{"formula": "B1 PbS", "xc": "r2SCAN0", "remark": "negative for an imaginary frequency, though too near zero to be told from a real one", "zone-centre transverse optical phonon frequency [1/cm]": -13.2, "experiment": "zone-centre TO phonon = 67 cm⁻¹ (NaCl type, 77 K)"}
{"formula": "ZnAl2O4 spinel", "sg": "Fd-3m", "xc": "revPBE", "remark": "the highest polar mode's", "zone-centre transverse optical phonon frequency [1/cm]": 610}
{"formula": "zinc-blende InAs", "sg": "F-43m", "xc": "rVV10", "zone-centre transverse optical phonon frequency [1/cm]": 198, "experiment": "zone-centre TO phonon = 27.1 meV (300 K)"}
{"formula": "monoclinic Ga2S3", "xc": "r²SCAN", "remark": "the highest polar mode's", "zone-centre transverse optical phonon frequency [1/cm]": 404, "experiment": "Ga2S3 (γ, F-43m): zone-centre TO phonon = 9.45 THz (298 K, infrared reflectivity)"}
{"formula": "CrBr3", "sg": "R-3", "xc": "HSEsol", "remark": "the highest polar mode's", "zone-centre transverse optical phonon frequency [1/cm]": 320}
{"formula": "ErPO4", "sg": "I41/amd", "xc": "revPBE", "remark": "the highest polar mode's", "zone-centre transverse optical phonon frequency [1/cm]": 1001}
{"formula": "3R-CuInO2", "xc": "r²SCAN", "remark": "the highest polar mode's", "zone-centre transverse optical phonon frequency [1/cm]": 616}
{"formula": "monteponite (CdO)", "xc": "vdW-DF-cx", "zone-centre transverse optical phonon frequency [1/cm]": 260, "experiment": "zone-centre TO phonon = 270 cm⁻¹ (cubic)"}
{"formula": "K4Nb6O17", "sg": "Pna21", "xc": "RPBE", "remark": "the highest polar mode's", "zone-centre transverse optical phonon frequency [1/cm]": 873}
{"formula": "TbMnO3", "sg": "Pnma", "xc": "GGA-PBEsol", "remark": "the highest polar mode's", "zone-centre transverse optical phonon frequency [1/cm]": 589}
{"formula": "rock-salt PbTe", "sg": "Fm-3m", "xc": "revPBE", "remark": "negative for an imaginary frequency, though too near zero to be told from a real one", "zone-centre transverse optical phonon frequency [1/cm]": -8.88, "experiment": "zone-centre TO phonon = 1 THz, or 33.4 cm⁻¹ (neutron scattering)"}
{"formula": "cubic GaN", "xc": "OFR2", "zone-centre transverse optical phonon frequency [1/cm]": 541, "experiment": "zone-centre TO phonon = 555 cm⁻¹ (zincblende, 298 K, Raman)"}
{"formula": "diamond-cubic Ge", "sg": "Fd-3m", "xc": "LDA", "zone-centre transverse optical phonon frequency [1/cm]": 291, "ω_LO(Γ) [1/cm]": 291, "experiment": "zone-centre TO phonon = 9.02 THz (diamond), zone-centre LO phonon = 298 cm⁻¹ (diamond, 290 K)"}
{"formula": "fluorite CdF2", "xc": "optB86b-vdW", "zone-centre transverse optical phonon frequency [1/cm]": 215, "experiment": "zone-centre TO phonon = 202 cm⁻¹ (fluorite, infrared-active F1u mode)"}
{"formula": "beta-Nb3Br8", "xc": "r2SCAN+D3", "remark": "the highest polar mode's", "zone-centre transverse optical phonon frequency [1/cm]": 302}
{"formula": "double perovskite Ba2MgWO6", "sg": "Fm-3m", "xc": "revPBE+D3", "remark": "the highest polar mode's", "zone-centre transverse optical phonon frequency [1/cm]": 587}
{"formula": "rock-salt CoO", "xc": "PBE+D3", "remark": "D3 may have made this false; the mean of the levels into which its lower symmetry splits it", "zone-centre transverse optical phonon frequency [1/cm]": 306, "experiment": "zone-centre TO phonon = 349 cm⁻¹ (infrared)"}
{"formula": "MgO", "sg": "Fm-3m", "xc": "HSE06+D3", "zone-centre transverse optical phonon frequency [1/cm]": 428, "experiment": "zone-centre TO phonon = 400 cm⁻¹ (NaCl type, infrared reflectivity oscillator fit)"}
{"formula": "rock-salt EuTe", "xc": "PBE0", "zone-centre transverse optical phonon frequency [1/cm]": 101, "experiment": "zone-centre TO phonon = 102.3 cm⁻¹ (IR measurements)"}
{"formula": "cubic Co3O4", "xc": "revPBE+D3", "remark": "D3 may have made this false; the highest polar mode's", "zone-centre transverse optical phonon frequency [1/cm]": 605}
{"formula": "cubic AlSb", "xc": "B3LYP", "zone-centre transverse optical phonon frequency [1/cm]": 307, "experiment": "zone-centre TO phonon = 318 cm⁻¹ (ZnS structure, infrared reflectivity oscillator fit)"}
{"formula": "EuF2", "sg": "Fm-3m", "xc": "GGA-PBE", "zone-centre transverse optical phonon frequency [1/cm]": 159, "experiment": "zone-centre TO phonon = 194 cm⁻¹ (fluorite, infrared-active F1u mode)"}
{"formula": "SbSeI", "sg": "Pnma", "xc": "r2SCANh", "remark": "the highest polar mode's", "zone-centre transverse optical phonon frequency [1/cm]": 228}
{"formula": "cubic SrF2", "xc": "MS2", "zone-centre transverse optical phonon frequency [1/cm]": 224, "experiment": "zone-centre TO phonon = 217 cm⁻¹ (fluorite, infrared-active F1u mode)"}
{"formula": "RbClO3", "sg": "R3m", "xc": "revPBE", "remark": "it relaxed far from the starting structure; the highest polar mode's", "zone-centre transverse optical phonon frequency [1/cm]": 901}
{"formula": "xenotime TmPO4", "xc": "GGA-PBEsol", "remark": "the highest polar mode's", "zone-centre transverse optical phonon frequency [1/cm]": 1045}
{"formula": "CsCl-type TlI", "sg": "Pm-3m", "xc": "GGA-PBE", "remark": "too near zero to be told from an imaginary frequency", "zone-centre transverse optical phonon frequency [1/cm]": 12.4, "experiment": "zone-centre TO phonon = 52 cm⁻¹ (CsCl type)"}
{"formula": "O3-LiCoO2", "xc": "r2SCAN+D4", "remark": "the highest polar mode's", "zone-centre transverse optical phonon frequency [1/cm]": 590}
{"formula": "spinel ZnCo2O4", "xc": "r2SCAN+U", "remark": "the highest polar mode's", "zone-centre transverse optical phonon frequency [1/cm]": 678}
{"formula": "fluorite-type BaF2", "xc": "PBE0", "zone-centre transverse optical phonon frequency [1/cm]": 174, "experiment": "zone-centre TO phonon = 184 cm⁻¹ (infrared absorption)"}
{"formula": "wakefieldite-(Nd) (NdVO4)", "xc": "B3LYP", "remark": "the highest polar mode's", "zone-centre transverse optical phonon frequency [1/cm]": 798}
{"formula": "anatase TiO2", "xc": "GGA-PBE", "remark": "the highest polar mode's", "zone-centre transverse optical phonon frequency [1/cm]": 395}